Computed values

## B2 nitinol
vdW-DF2 results
spin moment per Ti atom: 0.00 Bohr magnetons
spin moment per Ni atom: 0.00 Bohr magnetons

## TiCoSn [F-43m, #216]
AM05 results
spin moment per Ti atom: 0.00 Bohr magnetons
spin moment per Co atom: 0.00 Bohr magnetons

## Na2Ti2Sb2O [I4/mmm, #139]
r2SCAN+D3 results
spin moment per Ti atom: 0.51 Bohr magnetons

## half-Heusler TiNiSb
r2SCAN+rVV10 results
spin moment per Ti atom: 0.41 Bohr magnetons

## rhombohedral TiF3 [R-3c]
revPBE+D3 results
spin moment per Ti atom: 0.73 Bohr magnetons

## Ti4O7 [P-1]
r²SCAN results
spin moment per Ti atom: 0.30 Bohr magnetons

## perovskite YTiO3 [Pnma]
optB86b-vdW results
spin moment per Ti atom: 0.62 Bohr magnetons
observed: ordered moment = 0.77 μB (powder, for Ti, low temperature, neutron diffraction)

## CdI2-type titanium dichloride [P-3m1, #164]
r²SCAN results
spin moment per Ti atom: 1.43 Bohr magnetons

## Na2Ti2As2O [I4/mmm, #139]
r2SCAN+D3 results
spin moment per Ti atom: 0.47 Bohr magnetons

## Ti5Ge3 [P63/mcm, #193]
GGA-PBE results
spin moment per Ti atom: 0.00 Bohr magnetons

## B19 TiPt
PBE+D3 results
spin moment per Ti atom: 0.00 Bohr magnetons

## β-Ti3Au [Pm-3n, #223]
DFT-LDA results
spin moment per Ti atom: 0.00 Bohr magnetons

## A15 Ti3Ir [Pm-3n, #223]
PBE0 results
spin moment per Ti atom: 0.45 Bohr magnetons

## TiRh [P4/mmm, #123]
vdW-DF-cx results
spin moment per Ti atom: 0.00 Bohr magnetons

## CsCl-type TiCo
HSE results
spin moment per Ti atom: 0.52 Bohr magnetons
spin moment per Co atom: 1.79 Bohr magnetons

## B19 TiPd [Pmma]
OFR2 results
spin moment per Ti atom: 0.00 Bohr magnetons